Relaxed structures from a DFT study of a Ge dangling bond (backed by three Ge) near the interface of GeO2 on Ge(110)

They can include metastable forms and reference structures, such as a clean host or a free molecule. Learned potentials proposed many of the starting structures, and made any amorphous part.

A periodic cell (Ge127H3O71, charge -1), relaxed in r2SCAN:
201
Lattice="11.3532 0 0 0 12.0419 0 -0.2367 0.3268 27.2834" pbc="T T T"
Ge 8.694 10.104 0.358
Ge 2.769 2.11 0.707
Ge 8.418 6.173 0.744
Ge 2.622 6.179 0.781
Ge 2.665 10.085 0.813
Ge 1.328 0.136 0.869
Ge 7.268 3.979 0.88
Ge 1.327 4.085 0.9
Ge 7.148 12.003 0.866
Ge 8.605 1.901 0.958
Ge 7.135 8.274 0.996
Ge 1.192 8.146 1.057
Ge 4.272 2.111 2.699
Ge 4.26 6.124 2.709
Ge 9.732 10.142 2.701
Ge 5.629 0.071 2.785
Ge 5.718 4.104 2.807
Ge 9.867 6.114 2.801
Ge 4.187 10.116 2.812
Ge 9.992 2.081 2.933
Ge 11.325 4.13 2.937
Ge 5.664 8.135 2.939
Ge 11.311 12.057 2.913
Ge 11.188 8.176 3.037
Ge 2.82 2.099 4.739
Ge 7.021 0.082 4.819
Ge 2.839 6.116 4.776
Ge 8.463 6.113 4.84
Ge 2.812 10.108 4.849
Ge 8.466 10.144 4.814
Ge 1.413 0.07 4.868
Ge 8.464 2.088 4.851
Ge 1.422 4.119 4.886
Ge 7.051 4.105 4.864
Ge 1.385 8.111 4.913
Ge 7.053 8.129 4.945
Ge 5.63 0.101 6.831
Ge 4.205 2.101 6.793
Ge 9.899 2.099 6.845
Ge 4.229 6.121 6.827
Ge 9.89 10.125 6.824
Ge -0.035 0.09 6.857
Ge -0.033 4.112 6.869
Ge 5.635 4.106 6.857
Ge 9.892 6.111 6.858
Ge -0.042 8.116 6.897
Ge 5.653 8.116 6.949
Ge 4.231 10.117 6.853
Ge 2.777 2.104 8.807
Ge 8.493 2.104 8.849
Ge 2.804 6.12 8.84
Ge 2.788 10.121 8.842
Ge 8.486 10.118 8.848
Ge 7.075 12.136 8.812
Ge 1.373 4.125 8.881
Ge 7.068 4.106 8.856
Ge 8.495 6.111 8.897
Ge 1.37 8.109 8.892
Ge 1.367 12.131 8.868
Ge 7.069 8.106 8.958
Ge 4.215 2.098 10.795
Ge 5.628 4.105 10.836
Ge 4.245 10.11 10.812
Ge 5.636 12.132 10.784
Ge 9.915 2.134 10.851
Ge -0.033 4.14 10.903
Ge 4.213 6.104 10.864
Ge -0.021 8.12 10.915
Ge 9.898 10.106 10.852
Ge -0.053 12.131 10.879
Ge 9.863 6.127 10.96
Ge 5.645 8.107 10.982
Ge 7.157 12.137 12.69
Ge 2.791 2.076 12.793
Ge 8.464 2.139 12.815
Ge 2.917 10.152 12.844
Ge 1.419 12.09 12.842
Ge 1.369 4.085 12.92
Ge 6.945 4.106 12.893
Ge 2.809 6.104 12.889
Ge 1.463 8.147 12.887
Ge 8.492 10.084 12.854
Ge 8.378 6.117 12.98
Ge 6.983 8.152 13.09
Ge 5.869 0.263 14.701
Ge 4.196 2.035 14.789
Ge 9.864 1.954 14.81
Ge -0.027 8.078 14.825
Ge 9.896 10.045 14.841
Ge -0.052 12.017 14.795
Ge 11.198 4.018 14.879
Ge 5.451 4.142 14.892
Ge 9.904 6.092 14.918
Ge 4.366 10.376 14.851
Ge 4.147 6.242 14.965
Ge 5.521 8.259 15.205
O 7.033 0.357 16.093
O 3.08 1.634 16.13
O 6.763 3.967 16.094
H 9.007 10.032 16.086
O 3.127 10.692 16.078
O 3.001 6.213 16.335
O 0.847 4.082 16.359
O 0.805 8.14 16.405
O 0.768 11.952 16.377
O 9.09 6.382 16.494
Ge 8.469 1.24 16.678
Ge 2.463 12.157 16.749
O 6.126 8.158 16.894
H 6.337 11.435 17.222
Ge 2.033 7.302 17.293
O 5.621 10.901 17.63
O 11.14 1.934 17.767
Ge 6.916 3.711 17.814
O 9.226 12.072 17.754
O 8.012 2.376 17.943
Ge 0.25 3.593 17.927
O 2.946 8.556 18.081
Ge 9.147 5.837 18.152
Ge 6.099 9.343 18.215
O 2.739 0.228 18.459
O 10.256 4.544 18.466
O 7.564 5.163 18.526
O 5.426 3.214 18.579
O 1.3 6.338 18.552
Ge 10.42 0.732 18.828
O 7.723 9.296 18.869
O 1.549 3.612 19.077
O 9.486 7.136 19.28
O 0.146 11.528 19.402
O 3.835 5.305 19.458
Ge 2.094 5.178 19.608
O 5.087 9.082 19.617
Ge 3.373 8.884 19.746
Ge 1.83 11.72 19.842
Ge 4.798 3.96 20.03
Ge 8.26 8.129 20.048
O 9.887 1.669 20.186
O 2.45 10.201 20.414
O 6.919 7.092 20.452
O 3.132 7.614 20.905
O 3.664 3.075 20.994
O 6.174 4.358 21.017
O 1.945 0.84 21.133
O 1.504 5.417 21.225
O 7.524 0.709 21.322
O 8.767 8.964 21.503
O 4.679 0.503 21.633
Ge 8.998 1.578 21.665
Ge 6.681 5.888 21.668
Ge 3.34 1.596 21.854
Ge 1.962 6.916 21.987
O 8.671 3.213 22.104
O 0.533 7.896 22.174
O 6.273 10.392 22.207
Ge 6.231 12.144 22.327
O 5.326 6.488 22.604
O 8.085 5.727 22.705
Ge 7.697 9.54 22.789
O 10.024 0.971 22.932
O -0.02 10.519 22.995
O 2.865 1.902 23.503
Ge 8.624 4.248 23.493
O 2.67 6.479 23.521
Ge 0.219 8.902 23.565
O 8.523 10.769 23.685
O 7.199 8.26 23.841
Ge 10.097 11.497 23.761
O 6.375 0.796 23.926
Ge 5.722 7.354 24.06
O 10.201 4.511 24.189
O 4.564 3.895 24.358
O 10.121 8.372 24.422
O 4.416 8.403 24.583
O 7.438 3.74 24.675
O 1.568 8.756 24.698
Ge 3.06 3.092 24.776
O 1.756 4.268 24.822
Ge 2.035 7.072 25.029
H 3.976 12.325 24.988
O 0.207 2.144 25.185
Ge 0.076 3.899 25.277
Ge 5.943 4.452 25.272
O 6.111 6.187 25.287
Ge 5.443 12.22 25.304
O 10.503 11.645 25.436
O 0.437 6.391 25.462
O 5.959 10.537 25.498
Ge 10.432 7.456 25.893
Ge 4.76 9.376 26.018
O 3.236 2.304 26.332
Ge 10.852 1.051 26.38
O 9.074 6.536 26.443
O 3.079 6.765 26.391
O 3.378 10.287 26.575
O 5.935 0.965 26.772
O 9.345 1.884 26.769
O 5.73 4.053 26.944
O 11.117 4.26 26.971
O 10.967 8.555 27.14
O 5.45 8.338 27.212

A periodic cell (Ge127H3O71, charge +1), relaxed in r2SCAN:
201
Lattice="11.3532 0 0 0 12.0419 0 -0.2367 0.3268 27.2834" pbc="T T T"
Ge 2.778 2.108 0.666
Ge 8.494 6.117 0.717
Ge 2.592 6.184 0.744
Ge 1.327 0.141 0.837
Ge 7.102 0.206 0.843
Ge 2.635 10.079 0.782
Ge 8.67 2.032 0.939
Ge 7.219 4.016 0.862
Ge 1.319 4.078 0.856
Ge 7.053 8.082 1.008
Ge 1.147 8.154 1.016
Ge 8.318 10.139 0.97
Ge 4.267 2.117 2.669
Ge 4.213 6.108 2.698
Ge 5.605 0.038 2.818
Ge 5.706 4.11 2.811
Ge 9.875 6.109 2.816
Ge 4.148 10.103 2.786
Ge 0.008 0.072 2.909
Ge 0 4.129 2.919
Ge 9.853 10.155 2.877
Ge 9.995 2.099 2.954
Ge 5.606 8.126 2.996
Ge 11.236 8.131 3.049
Ge 2.845 2.092 4.741
Ge 7.026 0.098 4.831
Ge 2.849 6.107 4.796
Ge 1.429 0.075 4.885
Ge 8.465 2.1 4.864
Ge 1.429 4.113 4.882
Ge 7.039 4.107 4.87
Ge 8.468 6.098 4.85
Ge 1.402 8.1 4.944
Ge 2.819 10.103 4.862
Ge 8.426 10.137 4.904
Ge 7.046 8.108 4.963
Ge 5.629 0.094 6.848
Ge 4.211 2.101 6.803
Ge 4.232 6.108 6.847
Ge -0.025 0.091 6.869
Ge 9.903 2.096 6.858
Ge -0.018 4.099 6.875
Ge 5.642 4.099 6.875
Ge 9.902 6.101 6.868
Ge -0.03 8.103 6.922
Ge 4.234 10.112 6.866
Ge 9.913 10.119 6.867
Ge 5.644 8.107 6.976
Ge 2.784 2.094 8.82
Ge 7.083 12.132 8.823
Ge 8.501 2.098 8.865
Ge 1.379 4.114 8.893
Ge 7.076 4.098 8.872
Ge 2.809 6.108 8.86
Ge 8.506 6.099 8.91
Ge 1.381 8.098 8.915
Ge 2.793 10.111 8.859
Ge 8.485 10.112 8.877
Ge 1.375 12.123 8.881
Ge 7.078 8.097 8.972
Ge 4.224 2.088 10.806
Ge 5.635 4.094 10.85
Ge 4.252 10.101 10.825
Ge 5.641 12.12 10.795
Ge 9.923 2.121 10.866
Ge -0.027 4.126 10.916
Ge 4.221 6.092 10.878
Ge -0.012 8.108 10.934
Ge 9.91 10.095 10.873
Ge -0.044 12.119 10.893
Ge 9.873 6.115 10.972
Ge 5.649 8.095 10.996
Ge 7.165 12.128 12.698
Ge 2.795 2.063 12.8
Ge 8.47 2.128 12.829
Ge 1.377 4.073 12.931
Ge 6.954 4.095 12.906
Ge 2.812 6.092 12.897
Ge 1.474 8.138 12.901
Ge 2.932 10.138 12.861
Ge 8.493 10.074 12.868
Ge 1.429 12.075 12.854
Ge 8.389 6.104 12.99
Ge 6.992 8.138 13.1
Ge 5.877 0.257 14.711
Ge 9.866 1.947 14.827
Ge 4.2 2.023 14.796
Ge -0.021 8.074 14.838
Ge -0.053 12.01 14.804
Ge 11.207 4.003 14.895
Ge 5.458 4.127 14.904
Ge 9.919 6.082 14.929
Ge 9.899 10.037 14.853
Ge 4.385 10.365 14.872
Ge 4.148 6.222 14.973
Ge 5.519 8.235 15.213
O 7.038 0.366 16.096
O 3.079 1.622 16.125
O 6.773 3.943 16.096
H 9.003 10.024 16.092
O 3.111 10.681 16.058
O 2.983 6.2 16.322
O 0.853 4.053 16.37
O 0.819 8.153 16.407
O 0.767 11.948 16.381
O 9.089 6.372 16.49
Ge 8.47 1.24 16.7
Ge 2.463 12.145 16.748
O 6.131 8.107 16.893
H 6.346 11.408 17.209
Ge 2.037 7.298 17.295
O 5.618 10.845 17.549
O 11.133 1.915 17.785
Ge 6.913 3.704 17.822
O 9.216 12.062 17.769
Ge 0.245 3.573 17.939
O 8.01 2.371 17.967
Ge 9.144 5.824 18.148
O 2.974 8.537 18.077
Ge 6.107 9.313 18.197
O 10.243 4.524 18.457
O 7.555 5.164 18.524
O 1.29 6.338 18.548
O 2.751 12.251 18.455
O 5.409 3.214 18.566
Ge 10.422 0.704 18.841
O 7.733 9.286 18.848
O 1.532 3.609 19.101
O 9.491 7.118 19.279
O 0.152 11.492 19.386
O 3.816 5.305 19.463
Ge 2.075 5.181 19.611
O 5.105 9.091 19.611
Ge 3.392 8.881 19.741
Ge 1.831 11.699 19.831
Ge 4.782 3.956 20.017
Ge 8.268 8.121 20.029
O 9.925 1.619 20.232
O 2.46 10.188 20.413
O 6.915 7.107 20.461
O 3.164 7.62 20.916
O 3.66 3.076 21.003
O 6.166 4.352 20.997
O 1.931 0.828 21.118
O 1.482 5.447 21.226
O 7.524 0.672 21.302
O 8.773 8.961 21.488
O 4.667 0.484 21.604
Ge 6.673 5.878 21.646
Ge 8.983 1.557 21.673
Ge 3.33 1.581 21.826
Ge 1.967 6.942 21.972
O 8.635 3.196 22.089
O 0.562 7.963 22.167
O 6.246 10.36 22.197
Ge 6.215 12.114 22.284
O 5.316 6.461 22.599
O 8.067 5.717 22.705
Ge 7.681 9.512 22.756
O 9.938 0.986 23.018
O -0.023 10.583 23.072
O 2.878 1.868 23.492
Ge 8.608 4.233 23.472
O 2.651 6.493 23.52
Ge 0.229 8.944 23.562
O 8.48 10.728 23.693
O 7.191 8.248 23.836
Ge 10.025 11.493 23.806
O 6.366 0.754 23.897
Ge 5.716 7.343 24.036
O 10.19 4.487 24.179
O 4.553 3.898 24.34
O 10.126 8.381 24.402
O 4.421 8.417 24.567
Ge 3.055 3.079 24.738
O 7.436 3.744 24.686
O 1.549 8.781 24.733
O 1.736 4.24 24.808
Ge 2.029 7.095 25.021
H 3.965 12.265 24.98
O 0.204 2.087 25.165
Ge 0.061 3.843 25.24
Ge 5.931 4.457 25.244
O 6.08 6.194 25.293
Ge 5.44 12.189 25.264
O 0.447 6.412 25.514
O 10.323 11.619 25.521
O 5.98 10.535 25.6
Ge 10.429 7.473 25.868
Ge 4.747 9.365 26.008
O 3.238 2.292 26.302
Ge 10.823 1.034 26.372
O 9.062 6.54 26.4
O 3.079 6.79 26.385
O 3.368 10.279 26.568
O 5.932 1.019 26.702
O 9.342 1.926 26.755
O 5.711 4.056 26.926
O 11.11 4.217 26.941
O 5.394 8.308 27.221
O 10.86 8.573 27.169

A periodic cell (Ge127H3O71, net moment 1 μB), relaxed in r2SCAN:
201
Lattice="11.3532 0 0 0 12.0419 0 -0.2367 0.3268 27.2834" pbc="T T T"
Ge 2.772 2.106 0.687
Ge 8.461 6.135 0.731
Ge 8.505 10.125 0.689
Ge 2.606 6.176 0.761
Ge 2.65 10.075 0.799
Ge 1.33 0.133 0.857
Ge 7.118 0.109 0.869
Ge 7.239 3.996 0.877
Ge 1.322 4.076 0.875
Ge 8.643 1.974 0.958
Ge 1.169 8.144 1.033
Ge 7.093 8.153 1.006
Ge 4.261 2.114 2.69
Ge 4.233 6.113 2.705
Ge 5.603 0.057 2.804
Ge 5.707 4.105 2.814
Ge 9.873 6.107 2.81
Ge 4.165 10.104 2.801
Ge 9.812 10.146 2.812
Ge -0.01 0.045 2.918
Ge -0.011 4.128 2.929
Ge 9.998 2.09 2.952
Ge 5.636 8.127 2.967
Ge 11.221 8.146 3.045
Ge 2.829 2.098 4.747
Ge 7.022 0.088 4.823
Ge 2.845 6.109 4.789
Ge 8.465 6.103 4.846
Ge 1.424 0.07 4.885
Ge 8.463 2.092 4.861
Ge 1.424 4.114 4.889
Ge 7.044 4.104 4.869
Ge 1.397 8.101 4.933
Ge 2.816 10.103 4.858
Ge 8.446 10.139 4.86
Ge 7.051 8.114 4.955
Ge 5.63 0.095 6.839
Ge 4.208 2.098 6.802
Ge 4.231 6.111 6.84
Ge 9.899 10.12 6.848
Ge -0.032 0.089 6.867
Ge 9.9 2.095 6.855
Ge -0.028 4.105 6.875
Ge 5.639 4.1 6.87
Ge 9.895 6.104 6.865
Ge -0.038 8.107 6.91
Ge 4.233 10.111 6.862
Ge 5.65 8.11 6.962
Ge 2.78 2.097 8.816
Ge 7.078 12.131 8.819
Ge 8.496 2.098 8.861
Ge 1.375 4.117 8.889
Ge 7.072 4.099 8.867
Ge 2.805 6.112 8.851
Ge 8.499 6.104 8.905
Ge 1.374 8.101 8.904
Ge 2.789 10.114 8.851
Ge 8.485 10.113 8.864
Ge 1.369 12.125 8.878
Ge 7.073 8.1 8.966
Ge 4.218 2.091 10.802
Ge 5.63 4.098 10.844
Ge 4.247 10.103 10.82
Ge 5.637 12.124 10.79
Ge 9.918 2.125 10.862
Ge -0.031 4.131 10.911
Ge 4.216 6.096 10.873
Ge -0.018 8.112 10.925
Ge 9.903 10.098 10.865
Ge -0.05 12.123 10.889
Ge 9.867 6.119 10.967
Ge 5.646 8.099 10.989
Ge 7.16 12.131 12.696
Ge 2.791 2.068 12.797
Ge 8.466 2.132 12.824
Ge 1.423 12.08 12.85
Ge 1.371 4.076 12.928
Ge 6.948 4.099 12.901
Ge 2.809 6.096 12.894
Ge 1.467 8.14 12.895
Ge 2.923 10.143 12.854
Ge 8.492 10.077 12.863
Ge 8.382 6.109 12.986
Ge 6.987 8.143 13.095
Ge 5.872 0.259 14.707
Ge 9.862 1.948 14.822
Ge 4.197 2.028 14.793
Ge -0.025 8.073 14.832
Ge 9.897 10.038 14.849
Ge -0.054 12.012 14.801
Ge 11.201 4.007 14.89
Ge 5.453 4.133 14.899
Ge 9.911 6.084 14.924
Ge 4.374 10.369 14.862
Ge 4.146 6.23 14.97
Ge 5.518 8.245 15.208
O 7.033 0.361 16.098
O 3.079 1.627 16.13
O 6.766 3.949 16.096
H 9.006 10.027 16.092
O 3.115 10.685 16.066
O 2.992 6.204 16.331
O 0.847 4.064 16.368
O 0.812 8.145 16.406
O 0.766 11.951 16.381
O 9.088 6.373 16.492
Ge 8.467 1.238 16.693
Ge 2.461 12.15 16.749
O 6.127 8.128 16.892
H 6.34 11.419 17.215
Ge 2.034 7.298 17.295
O 5.617 10.869 17.587
O 11.133 1.921 17.782
Ge 6.912 3.705 17.82
O 9.217 12.065 17.767
Ge 0.245 3.58 17.937
O 8.009 2.372 17.96
O 2.959 8.545 18.08
Ge 9.143 5.827 18.15
Ge 6.102 9.324 18.205
O 10.246 4.531 18.465
O 7.555 5.163 18.525
O 2.745 12.258 18.457
O 5.413 3.213 18.573
O 1.293 6.337 18.551
Ge 10.42 0.713 18.839
O 7.727 9.286 18.858
O 1.536 3.61 19.094
O 9.486 7.123 19.28
O 0.149 11.504 19.393
O 3.822 5.304 19.465
Ge 2.08 5.18 19.612
O 5.097 9.082 19.614
Ge 3.383 8.88 19.744
Ge 1.831 11.706 19.836
Ge 4.787 3.956 20.025
Ge 8.262 8.121 20.038
O 9.911 1.634 20.22
O 2.457 10.193 20.415
O 6.916 7.096 20.461
O 3.149 7.616 20.913
O 3.66 3.073 21.002
O 6.169 4.351 21.006
O 1.937 0.831 21.126
O 1.487 5.435 21.228
O 7.526 0.675 21.311
O 8.768 8.96 21.494
O 4.673 0.489 21.612
Ge 8.988 1.557 21.675
Ge 6.677 5.877 21.66
Ge 3.335 1.583 21.84
Ge 1.964 6.931 21.982
O 8.641 3.194 22.099
O 0.552 7.939 22.175
O 6.252 10.367 22.203
Ge 6.22 12.12 22.302
O 5.319 6.466 22.604
O 8.075 5.713 22.708
Ge 7.684 9.518 22.771
O 9.97 0.975 22.993
O -0.021 10.557 23.055
O 2.877 1.873 23.5
Ge 8.613 4.231 23.485
O 2.658 6.484 23.523
Ge 0.226 8.925 23.573
O 8.493 10.739 23.691
O 7.194 8.245 23.837
Ge 10.049 11.49 23.799
O 6.368 0.769 23.906
Ge 5.717 7.341 24.049
O 10.196 4.483 24.183
O 4.557 3.892 24.353
O 10.124 8.373 24.416
O 4.42 8.408 24.575
O 7.436 3.735 24.687
O 1.559 8.768 24.726
Ge 3.058 3.077 24.758
O 1.741 4.24 24.811
Ge 2.034 7.081 25.029
H 3.976 12.291 24.995
O 0.204 2.096 25.18
Ge 0.067 3.852 25.258
Ge 5.936 4.449 25.262
O 6.094 6.185 25.292
Ge 5.449 12.203 25.285
O 0.445 6.399 25.493
O 10.376 11.621 25.502
O 5.977 10.534 25.556
Ge 10.431 7.458 25.883
Ge 4.759 9.367 26.014
O 3.238 2.291 26.319
Ge 10.832 1.032 26.387
O 9.069 6.528 26.42
O 3.083 6.769 26.388
O 3.38 10.278 26.576
O 5.952 1.001 26.729
O 9.345 1.908 26.771
O 5.719 4.052 26.94
O 11.113 4.231 26.953
O 5.431 8.311 27.208
O 10.901 8.56 27.162

A periodic cell (Ge127H3O71, charge +1), relaxed in HSE06:
201
Lattice="11.3532 0 0 0 12.0419 0 -0.2367 0.3268 27.2834" pbc="T T T"
Ge 2.781 2.116 0.666
Ge 8.521 6.121 0.73
Ge 2.597 6.189 0.74
Ge 1.334 0.145 0.831
Ge 1.323 4.084 0.85
Ge 2.648 10.086 0.789
Ge 7.096 0.234 0.864
Ge 7.235 4.027 0.864
Ge 8.684 2.043 0.957
Ge 7.048 8.057 1.02
Ge 1.161 8.163 1.021
Ge 8.265 10.146 1.061
Ge 4.266 2.128 2.672
Ge 4.213 6.113 2.696
Ge 5.605 0.052 2.835
Ge 5.709 4.121 2.805
Ge 9.885 6.114 2.829
Ge 4.153 10.112 2.793
Ge 0.021 0.084 2.907
Ge 0.008 4.136 2.917
Ge 9.878 10.161 2.901
Ge 10.004 2.106 2.971
Ge 5.606 8.133 3.005
Ge 11.249 8.132 3.053
Ge 2.848 2.104 4.741
Ge 7.03 0.108 4.841
Ge 2.854 6.113 4.794
Ge 1.437 0.084 4.886
Ge 8.467 2.11 4.872
Ge 1.433 4.121 4.884
Ge 7.04 4.115 4.866
Ge 8.469 6.105 4.852
Ge 1.412 8.107 4.947
Ge 2.823 10.113 4.864
Ge 8.428 10.147 4.907
Ge 7.052 8.114 4.968
Ge 5.63 0.105 6.849
Ge 4.213 2.11 6.801
Ge 4.236 6.116 6.843
Ge -0.024 0.102 6.864
Ge 9.907 2.106 6.86
Ge -0.017 4.11 6.873
Ge 5.644 4.108 6.871
Ge 9.904 6.109 6.865
Ge -0.029 8.11 6.916
Ge 4.239 10.121 6.865
Ge 9.918 10.127 6.866
Ge 5.648 8.116 6.974
Ge 2.785 2.105 8.813
Ge 7.086 12.141 8.82
Ge 8.501 2.108 8.862
Ge 1.382 4.124 8.887
Ge 7.079 4.108 8.864
Ge 2.811 6.118 8.852
Ge 8.506 6.109 8.902
Ge 1.384 8.106 8.906
Ge 2.793 10.121 8.85
Ge 8.486 10.121 8.869
Ge 1.377 12.132 8.873
Ge 7.081 8.105 8.968
Ge 4.226 2.097 10.794
Ge 5.636 4.104 10.839
Ge 4.253 10.109 10.814
Ge 5.64 12.128 10.785
Ge 9.925 2.133 10.857
Ge -0.026 4.138 10.906
Ge 4.223 6.102 10.87
Ge -0.013 8.116 10.92
Ge 9.912 10.102 10.861
Ge -0.049 12.13 10.876
Ge 9.874 6.125 10.961
Ge 5.651 8.105 10.986
Ge 7.17 12.133 12.68
Ge 2.795 2.072 12.783
Ge 8.469 2.138 12.814
Ge 2.922 10.149 12.842
Ge 1.426 12.086 12.829
Ge 1.377 4.08 12.92
Ge 6.956 4.104 12.893
Ge 2.809 6.101 12.884
Ge 1.469 8.145 12.886
Ge 8.501 10.083 12.857
Ge 8.388 6.113 12.973
Ge 6.997 8.15 13.085
Ge 5.881 0.263 14.688
Ge 9.86 1.949 14.812
Ge 4.208 2.034 14.772
Ge -0.025 8.073 14.822
Ge 9.909 10.046 14.843
Ge 4.375 10.38 14.845
Ge -0.046 12.023 14.781
Ge 11.205 4.002 14.88
Ge 5.452 4.141 14.883
Ge 9.916 6.081 14.908
Ge 4.148 6.237 14.957
Ge 5.52 8.255 15.18
O 7.04 0.361 16.069
O 3.118 1.63 16.116
O 6.736 3.957 16.095
H 9.015 10.037 16.084
O 3.133 10.705 16.054
O 3.004 6.223 16.314
O 0.794 11.991 16.341
O 0.836 4.045 16.36
O 0.819 8.128 16.382
O 9.086 6.345 16.466
Ge 8.464 1.23 16.683
Ge 2.48 12.167 16.732
O 6.145 8.164 16.849
H 6.341 11.432 17.193
Ge 2.034 7.294 17.283
O 5.629 10.883 17.577
O 11.108 1.923 17.78
Ge 6.901 3.701 17.809
O 9.217 12.064 17.75
O 7.992 2.367 17.93
Ge 0.236 3.572 17.928
Ge 9.14 5.819 18.125
O 2.941 8.54 18.075
Ge 6.113 9.336 18.175
O 2.739 0.234 18.439
O 10.249 4.537 18.44
O 7.563 5.15 18.502
O 1.299 6.325 18.527
O 5.413 3.218 18.576
Ge 10.419 0.698 18.824
O 7.731 9.289 18.829
O 1.512 3.614 19.097
O 9.484 7.126 19.235
O 0.164 11.505 19.367
O 3.8 5.285 19.473
Ge 2.062 5.178 19.605
O 5.101 9.069 19.568
Ge 3.392 8.884 19.722
Ge 1.839 11.71 19.814
Ge 4.779 3.951 20.021
Ge 8.274 8.125 19.997
O 9.909 1.587 20.217
O 6.939 7.099 20.433
O 2.484 10.207 20.381
O 3.149 7.635 20.901
O 3.677 3.056 21.007
O 6.154 4.369 20.996
O 1.944 0.822 21.112
O 1.471 5.469 21.212
O 7.51 0.716 21.325
O 8.771 8.961 21.453
O 4.665 0.479 21.632
Ge 6.68 5.89 21.627
Ge 8.99 1.565 21.664
Ge 3.331 1.573 21.831
Ge 1.965 6.954 21.961
O 8.689 3.21 22.071
O 0.578 7.987 22.174
O 6.275 10.371 22.175
Ge 6.217 12.116 22.289
O 5.341 6.492 22.583
O 8.073 5.719 22.678
Ge 7.701 9.517 22.727
O 9.941 0.98 22.997
O 0.006 10.6 23.106
Ge 8.625 4.247 23.446
O 2.899 1.871 23.497
O 2.64 6.506 23.509
Ge 0.253 8.959 23.571
O 8.51 10.72 23.66
O 7.207 8.264 23.809
Ge 10.037 11.504 23.803
O 6.363 0.721 23.91
Ge 5.743 7.355 24.024
O 10.19 4.489 24.183
O 4.555 3.911 24.356
O 10.159 8.394 24.413
O 7.436 3.748 24.631
O 4.455 8.417 24.574
Ge 3.063 3.084 24.736
O 1.57 8.78 24.731
O 1.735 4.227 24.787
Ge 2.037 7.096 25.016
H 3.97 12.251 25.008
O 0.192 2.089 25.164
Ge 0.067 3.841 25.227
Ge 5.952 4.462 25.226
O 6.107 6.193 25.262
Ge 5.447 12.176 25.283
O 0.461 6.431 25.521
O 10.296 11.642 25.519
O 5.985 10.531 25.637
Ge 10.453 7.493 25.877
Ge 4.758 9.355 26.019
O 3.234 2.315 26.305
Ge 10.824 1.038 26.37
O 9.088 6.574 26.425
O 3.076 6.787 26.382
O 3.38 10.259 26.584
O 5.935 1.007 26.716
O 9.361 1.926 26.79
O 5.762 4.067 26.906
O -0.219 4.221 26.923
O 5.405 8.299 27.226
O 10.888 8.591 27.17
